Zr2Nb2SnGe [Cmcm] was studied in DFT-HSE06, where its transverse speed of sound in a polycrystal equals 2.806 km/s and its elastic Debye temperature equals 345.6 K. Within PET-MAD-S 1.6 (machine-learned potential), NaCd2GaSeS3 [Cm] is found to have a transverse speed of sound in a polycrystal of 1.856 km/s and an elastic Debye temperature of 212.9 K. Within DFT-PBEsol, Ga₂PAs [P2₁/m] is found to have a transverse speed of sound in a polycrystal of 3.129 km/s and an elastic Debye temperature of 370.9 K. Within DFT-PBEsol, MgPb₂SnSe₃S [Pm] is found to have a transverse speed of sound in a polycrystal of 2.002 km/s and an elastic Debye temperature of 226.0 K. Ba₂Au₂Ag₂SnGe₃ [C2] was studied in DFT-r2SCAN, where its transverse speed of sound in a polycrystal equals 1.971 km/s and its elastic Debye temperature equals 227.4 K. Cd2Zn4TeSSe4 [P1] was studied in Stillinger-Weber (force field), where its transverse speed of sound in a polycrystal equals 2.444 km/s and its elastic Debye temperature equals 278.4 K. Mg2CdZnSe3S [Cm] was studied in DFT-PBEsol, where its transverse speed of sound in a polycrystal equals 2.095 km/s, its elastic Debye temperature equals 240.8 K and its hole mass (harmonic mean over directions) equals 0.370 m_e. Within DFT-PBEsol, Al4PN3 [Pm-3m] is found to have a transverse speed of sound in a polycrystal of 6.604 km/s and an elastic Debye temperature of 991.8 K. Within DFT-PBEsol, Li₂CdSiSe₂Te₂ [C2] is found to have a transverse speed of sound in a polycrystal of 1.686 km/s and an elastic Debye temperature of 189.4 K. SnGe5SiC [Pm] was studied in GFN1-xTB (tight binding), where its transverse speed of sound in a polycrystal equals 2.442 km/s and its elastic Debye temperature equals 293.7 K. Sc₄SbAs₃ [Pm3̄m] was studied in PET-OMAD-S (machine-learned potential), where its transverse speed of sound in a polycrystal equals 2.916 km/s and its elastic Debye temperature equals 349.6 K. Within PET-OMAD-S (machine-learned potential), YSn₃As₄ [Pm3̄m] is found to have a transverse speed of sound in a polycrystal of 2.037 km/s and an elastic Debye temperature of 236.7 K.